According to RPBE//rev-vdW-DF2, an adlayer of CO on N-terminated ε-TaN(10-11) (1.12 nm² cell) (remark: not checked against measurements) has a ΔE<sub>ads</sub> per adsorbate (mean, 0.9 nm^-2, negative = exothermic) of -1.22 eV, a ΔE<sub>ads</sub> per adsorbate (mean, 3.6 nm^-2, negative = exothermic) of -1.42 eV, a ΔE<sub>ads</sub> per adsorbate (mean, 5.4 nm^-2, negative = exothermic) of -1.15 eV, a ΔE<sub>ads</sub> per adsorbate (mean, 7.1 nm^-2, negative = exothermic) of -0.98 eV, a ΔE<sub>ads</sub> per adsorbate (mean, 8.9 nm^-2, negative = exothermic) of -0.80 eV and a ΔE<sub>ads</sub> per adsorbate (mean, 10.7 nm^-2, negative = exothermic) of -0.64 eV.